{"formula": "ScAl5N6", "sg": "R3", "case": "+3% (11-20) biaxial strain", "xc": "DFT-LDA", "calculated direct gap E_g,dir [eV]": 4.000}
{"formula": "SnSiO4", "sg": "Cmmm", "xc": "r²SCAN", "hole effective mass (harmonic mean over directions) [mₑ]": 1.373}
{"formula": "NiZn4", "sg": "I4/mmm", "xc": "PET-OMat-S (machine-learned potential)", "ΔE_f [eV/atom]": 0.07}
{"formula": "VPtS2Se2", "sg": "P2/m", "xc": "PBE+D3(BJ)", "ΔE_f [eV/atom]": -0.52}